DFT results

With r²SCAN, we obtain for Ga₂CoHf (No. 107) a Re(ε) at 633 nm of 10 and an imaginary part of the dielectric function at 633 nm of 23.
With r²SCAN, we obtain for Au₅TiSc₄ (No. 123) a Re(ε) at 633 nm of -3.5 and an imaginary part of the dielectric function at 633 nm of 6.7.
With r²SCAN, we obtain for Hf3CoRu2 (P4/mmm) a Re(ε) at 633 nm of 8.7 and an imaginary part of the dielectric function at 633 nm of 19.
With r²SCAN, we obtain for HfIr4Sn6 (I-42m) a Re(ε) at 633 nm of 8.7 and an imaginary part of the dielectric function at 633 nm of 13.
With r²SCAN, we obtain for Cu₃IrSr (No. 63) a Re(ε) at 633 nm of -2.0 and an imaginary part of the dielectric function at 633 nm of 17.
Calculations on Zn₃Mg₂Sr₂ (No. 12) with r²SCAN yield a Re(ε) at 633 nm of -16 and an imaginary part of the dielectric function at 633 nm of 15.
Calculations on AlY (No. 221) with r²SCAN yield a Re(ε) at 633 nm of -1.7 and an imaginary part of the dielectric function at 633 nm of 33.
Calculations on ZrBr (No. 166) with r2SCAN+rVV10 yield a Re(ε) at 633 nm of 10 and an imaginary part of the dielectric function at 633 nm of 6.2.
With r²SCAN, we obtain for InCo₂FeC (No. 123) a Re(ε) at 633 nm of 3.2 and an imaginary part of the dielectric function at 633 nm of 19.
With r²SCAN, we obtain for ZnAg₉Mg₂ (No. 123) a Re(ε) at 633 nm of -16 and an imaginary part of the dielectric function at 633 nm of 1.8.
With r²SCAN, we obtain for PtMg₃Sc₃Si₂ (No. 189) a Re(ε) at 633 nm of 1.4 and an imaginary part of the dielectric function at 633 nm of 15.
With r²SCAN, we obtain for ZnPt₆Mo (No. 123) a Re(ε) at 633 nm of -0.99 and an imaginary part of the dielectric function at 633 nm of 48.
Calculations on TaS₂ (No. 166) with r2SCAN+rVV10 yield a Re(ε) at 633 nm of -1.5 and an imaginary part of the dielectric function at 633 nm of 7.9.
With r2SCAN+rVV10, we obtain for V2S (P4/nmm) a Re(ε) at 633 nm of 3.0 and an imaginary part of the dielectric function at 633 nm of 19.
Calculations on CuNi₄Y₂Sb₃ (No. 115) with r²SCAN yield a Re(ε) at 633 nm of 0.10 and an imaginary part of the dielectric function at 633 nm of 12.
Calculations on Bi₄Au₅Cu (No. 79) with r²SCAN yield a Re(ε) at 633 nm of -19 and an imaginary part of the dielectric function at 633 nm of 21.